Simulation summary

harmonic transition-state theory on RPBE//rev-vdW-DF2 run on the reaction MoO(HCl)(NH)Cl2* → MoO(NH)Cl2* + HCl* on Mo/N-terminated β-Mo2N(001) (remark: a lower minimum than the products' lies just after the saddle; only an estimate, as no saddle converged) finished: log10 k_b (s⁻¹ per site, unit coverages) at 300 °C = 12.9
harmonic transition-state theory on RPBE//rev-vdW-DF2 run on *NH₃ → *NH₂ + *H on Mo(321) predosed with carbon to 9.0 atoms nm⁻², 1.11 nm² cell (remark: the surface itself rearranges; the layer rearranges into a higher form than its reference, and a lower one may exist; the search may have missed a lower arrangement of the layer; may include a further rebuilding of the surface) finished: log10 k_b (s⁻¹ per site, unit coverages) at 300 °C = 0.0
harmonic transition-state theory on RPBE//rev-vdW-DF2 run on reaction Ru(dmbd)(CO)3* + O* → Ru(CO)3* + CH3C(CH2)C(CH2)(CH3)O* on Ru(0001), dmbd: 2,3-dimethylbutadiene (remark: only an estimate, as no saddle converged) finished: log10 k_b (s⁻¹ per site, unit coverages) at 300 °C = -2.3
harmonic transition-state theory on r2SCAN+rVV10//rev-vdW-DF2 run on reaction HF* → F* + H* on Si-terminated tetragonal MoSi2(112) precovered with 14.5 F per nm², 1.24 nm² cell (remark: the same calculation in rev-vdW-DF2 missed its lab check on clean surfaces' barriers; the surface itself rearranges; the layer has a lower arrangement that the search missed; the layer rearranges into a higher form than its reference, and a lower one may exist; may include a further rebuilding of the surface) finished: log10 k_b (s⁻¹ per site, unit coverages) at 300 °C = -6.4